Compound & Space group & Case & Method & Result \\
\hline
ordered PbS$_{0.5}$Se$_{0.25}$Te$_{0.25}$ & I$\bar{4}$m2 & - & hybrid DFT (HSE06) & unit-cell edge length a 6.193 Å; c 12.28 Å; mass density 7.750 g/cm³; mean distance to the closest neighbouring atom 2.981 Å; shortest bond length from Se to its first coordination sphere 3.101 Å; d$_{max}$ from Se to its first coordination shell 3.159 Å \\
Lu$_{2}$YLa$_{3}$Se$_{3}$S$_{3}$ & Cm & - & DFT (r2SCAN) & unit-cell edge length a 6.965 Å; unit-cell parameter b 12.06 Å; c 7.253 Å; mass density 6.841 g/cm³; mean distance to the closest neighbouring atom 2.780 Å; ∠(a, c) of the conventional cell 108.7 degrees \\
BaSiP2O8 & C2/m & - & DFT (r2SCAN) & unit-cell edge length a 7.903 Å; unit-cell parameter b 4.974 Å; c 7.658 Å; mass density 3.933 g/cm³; mean distance to the closest neighbouring atom 1.650 Å; ∠(a, c) of the conventional cell 94.72 degrees \\
NaBiHf2O6 & R3 & +2% uniaxial strain along [11-20] & DFT (r2SCAN) & unit-cell edge length a 5.703 Å; c 14.23 Å; mass density 8.408 g/cm³; mean distance to the closest neighbouring atom 2.112 Å; shortest bond length from Na to its first coordination sphere 2.483 Å; d$_{max}$ from Na to its first coordination shell 2.619 Å \\
ordered RbLiMg$_{0.5}$Zn$_{0.5}$Se$_{2}$ & C222 & - & DFT (r2SCAN) & unit-cell edge length a 5.973 Å; unit-cell parameter b 14.20 Å; c 5.975 Å; mass density 3.870 g/cm³; mean distance to the closest neighbouring atom 2.749 Å \\
ordered Hg$_{0.2}$Zn$_{0.8}$Te & I$\bar{4}$m2 & at 2 GPa & hybrid DFT (HSE06) & unit-cell edge length a 4.339 Å; c 30.84 Å; mass density 6.292 g/cm³; mean distance to the closest neighbouring atom 2.647 Å; shortest bond length from Hg to its first coordination sphere 2.779 Å; d$_{max}$ from Hg to its first coordination shell 2.779 Å \\
FePdPt2 & P4/mmm & -1.5% uniaxial strain along [110] & DFT (r2SCAN) & unit-cell edge length a 3.859 Å; c 3.899 Å; mass density 15.80 g/cm³; mean distance to the closest neighbouring atom 2.707 Å; shortest bond length from Fe to its first coordination sphere 2.707 Å; d$_{max}$ from Fe to its first coordination shell 2.751 Å \\
AlWTi$_{2}$ & P4/mmm & - & DFT (r2SCAN) & unit-cell edge length a 3.251 Å; c 6.103 Å; mass density 7.894 g/cm³; mean distance to the closest neighbouring atom 2.739 Å \\